{"compound": "C₆H₆N₂O₂", "space_group": "Pna2₁, #33", "method": "HSE06+D3", "remark": "without LO-TO splitting", "highest zone-center phonon [cm⁻¹]": 3506}